{"compound": "CaTaN2", "space_group": "R-3m", "system": "(10-14) surface", "method": "DFT (PBE)", "surface energy γ [J/m2]": 0.82}
{"compound": "KNi2As2 (11-2)", "space_group": "C2/m, No. 12", "system": "spin polarization neglected", "method": "DFT (r2SCAN)", "surface energy γ [J/m2]": 0.50}
{"compound": "Pt2Al", "space_group": "Fm-3m", "system": "(111) surface", "method": "DFT (PBE)", "surface energy γ [J/m2]": 1.58}
{"compound": "Zr2PbC MAX phase (10-13)", "method": "r2SCAN+rVV10", "surface energy γ [J/m2]": 1.92}
{"compound": "Pd4PbBi2P (011)", "space_group": "Imm2, No. 44", "method": "DFT (r2SCAN)", "surface energy γ [J/m2]": 0.48}
{"compound": "BaZr2SeS3", "space_group": "I4/mmm", "system": "(001) surface", "method": "r2SCAN+rVV10", "surface energy γ [J/m2]": 0.42}
{"compound": "β-cobalt oxide hydroxide (0001)", "system": "spin polarization neglected", "method": "r2SCAN+rVV10", "surface energy γ [J/m2]": 0.87}
{"compound": "calcium magnesium silicide (102)", "space_group": "Pnma, No. 62", "method": "DFT (r2SCAN)", "surface energy γ [J/m2]": 0.98}
{"compound": "orthorhombic OsB2", "space_group": "Pmmn", "system": "(110) surface", "method": "r2SCAN+rVV10", "surface energy γ [J/m2]": 2.46}
{"compound": "La2ThGe2", "space_group": "P4/mbm", "system": "(100) surface", "method": "DFT (r2SCAN)", "surface energy γ [J/m2]": 1.07}
{"compound": "LaRhSi2 (111)", "space_group": "Cmcm, No. 63", "method": "r2SCAN+rVV10", "surface energy γ [J/m2]": 1.53}
{"compound": "CsCu4Au6", "space_group": "P4/mmm", "system": "(001) surface, another cut", "method": "DFT (PBE)", "surface energy γ [J/m2]": 0.49}